Simulation summary

According to r2SCAN-D4//ωB97X-D3(BJ), the gas-phase dissociation Ni(allyl)(hfac) → Ni(hfac) + allyl (hfac: hexafluoroacetylacetonato) (remark: not checked against measurements) has a bond cleavage energy at 0 K of 2.88 eV. According to CCSD(T)//ωB97X-D3(BJ), WCl₅(NH₂) → WCl₅ + NH₂ (gas phase) (remark: not checked against measurements; some of this molecule's thresholds have a large triples correction) has a bond cleavage energy at 0 K of 2.35 eV. At the CCSD(T)//ωB97X-D3(BJ) level, the gas-phase dissociation LaEt2(OH) → LaEt(OH) + C2H5 (remark: not checked against measurements) shows a bond cleavage energy at 0 K of 2.52 eV. At the PBE0-D3(BJ)//ωB97X-D3(BJ) level, the gas-phase dissociation ScH(iPr)2 → ScH(iPr) + iPr (remark: not checked against measurements) shows a bond cleavage energy at 0 K of 2.58 eV. According to r2SCAN-D4//ωB97X-D3(BJ), the gas-phase dissociation TiCl3(dmp) → TiCl2(dmp) + Cl (dmp: 3-dimethylaminopropyl) (remark: not checked against measurements) has a bond cleavage energy at 0 K of 3.93 eV. At the CCSD(T)//ωB97X-D3(BJ) level, the gas-phase dissociation ZnEt2(AsH3) → ZnEt2 + AsH3 (remark: not checked against measurements) shows a bond cleavage energy at 0 K of 0.09 eV. According to r2SCAN-D4//ωB97X-D3(BJ), the gas-phase dissociation ScCp2H → ScCp2 + H (remark: not checked against measurements) has a bond cleavage energy at 0 K of 2.81 eV. According to CCSD(T)//ωB97X-D3(BJ), the gas-phase dissociation SiCl(NMe2)2 → SiCl(NMe2) + NMe2 (remark: not checked against measurements) has a bond cleavage energy at 0 K of 1.94 eV. At the PBE0-D3(BJ)//ωB97X-D3(BJ) level, the gas-phase dissociation Ti(vinyl)(NMe2)3 → Ti(NMe2)3 + C2H3 (remark: not checked against measurements) shows a bond cleavage energy at 0 K of 3.07 eV. At the r2SCAN-D4//ωB97X-D3(BJ) level, the gas-phase dissociation CoCp(CO)(OH2) → CoCp(OH2) + CO (remark: not checked against measurements; a ground state's spin is unsure) shows a bond cleavage energy at 0 K of 1.94 eV. According to r2SCAN-D4//ωB97X-D3(BJ), the gas-phase dissociation Sc(NH2)(OEt)2 → Sc(OEt)2 + NH2 (remark: not checked against measurements) has a bond cleavage energy at 0 K of 4.06 eV. At the CCSD(T)//ωB97X-D3(BJ) level, the gas-phase dissociation LaCl2(OSiMe3) → LaCl2 + OSiMe3 (remark: not checked against measurements) shows a bond cleavage energy at 0 K of 5.88 eV. According to ωB97M-V//ωB97X-D3(BJ), the gas-phase dissociation Zn(dmp)2 → Zn(dmp) + dmp (dmp: 3-dimethylaminopropyl) (remark: not checked against measurements) has a bond cleavage energy at 0 K of 3.39 eV. According to ωB97M-V//ωB97X-D3(BJ), the gas-phase dissociation AsCl2(hmds) → AsCl(hmds) + Cl (hmds: bis(trimethylsilyl)amido) (remark: not checked against measurements) has a bond cleavage energy at 0 K of 3.22 eV. According to B2GP-PLYP-D3(BJ)//ωB97X-D3(BJ), the gas-phase dissociation Rh(iPr-amd)(C2H4) → Rh(iPr-amd) + C2H4 (iPr-amd: N,N'-diisopropylacetamidinato) (remark: not checked against measurements; a ground state's spin is unsure) has a bond cleavage energy at 0 K of 2.17 eV. At the B2GP-PLYP-D3(BJ)//ωB97X-D3(BJ) level, the gas-phase dissociation Nb(iPr)F4 → NbF4 + iPr (remark: not checked against measurements) shows a bond cleavage energy at 0 K of 2.17 eV. According to PBE0-D3(BJ)//ωB97X-D3(BJ), cleavage of the ScCl₃–O(THF) dative bond in gas-phase ScCl₃(thf), giving ScCl₃ + THF (thf: tetrahydrofuran) (remark: not checked against measurements) has a bond cleavage energy at 0 K of 1.62 eV. At the B2GP-PLYP-D3(BJ)//ωB97X-D3(BJ) level, the gas-phase dissociation MoCl(NCMe)2 → MoCl(NCMe) + MeCN (NCMe: acetonitrile) (remark: not checked against measurements; a ground state's spin is unsure) shows a bond cleavage energy at 0 K of 2.17 eV. According to CCSD(T)//ωB97X-D3(BJ), the gas-phase dissociation BMe2(Me-amd) → BMe(Me-amd) + CH3 (Me-amd: N,N'-dimethylacetamidinato) (remark: not checked against measurements) has a bond cleavage energy at 0 K of 3.45 eV. At the CCSD(T)//ωB97X-D3(BJ) level, the gas-phase dissociation MnCp2 → MnCp + Cp (remark: not checked against measurements; some of this molecule's thresholds have a large triples correction; a ground state's spin is unsure) shows a bond cleavage energy at 0 K of 3.03 eV. According to r2SCAN-D4//ωB97X-D3(BJ), the gas-phase dissociation As(iPr)3 → As(iPr)2 + iPr (remark: not checked against measurements) has a bond cleavage energy at 0 K of 2.14 eV. According to CCSD(T)//ωB97X-D3(BJ), the gas-phase dissociation IrH(chd) → IrH + chd (chd: 1,3-cyclohexadiene) (remark: not checked against measurements; some of this molecule's thresholds have a large triples correction) has a bond cleavage energy at 0 K of 3.16 eV. At the ωB97M-V//ωB97X-D3(BJ) level, the gas-phase dissociation Ti(MeCp)H3 → TiH3 + MeCp (remark: not checked against measurements; unsure, as CCSD(T) disagrees) shows a bond cleavage energy at 0 K of 3.79 eV. At the CCSD(T)//ωB97X-D3(BJ) level, the gas-phase dissociation Zn(SiCl3)Cl → ZnCl + SiCl3 (remark: not checked against measurements) shows a bond cleavage energy at 0 K of 3.17 eV.